Calculated properties

| Crystal | Case | Theory | Remark | Core-level Ta 4f7/2 binding-energy shift (relative to the substrate's own line) [eV] |
|---|---|---|---|---|
| distorted, bare (100) slab of cubic TaN | surface Ta atom (bonded to 5 N, and to O of the adsorbate; 0.7 Å below the adsorbate-free surface's top heavy atom; one of 2 alike) beside intact adsorbed acetylacetone (enol), surface coverage 0.65 nm⁻² | PBEsol ΔSCF on r2SCAN+rVV10 geometries | its lab check passed, but had no case like this; the thin slab distorts; the surface is metastable, as it has a lower form; the slab is probably too thin, so it may be 0.4 eV off; at best metastable, as a reacted form is lower | 0.04 |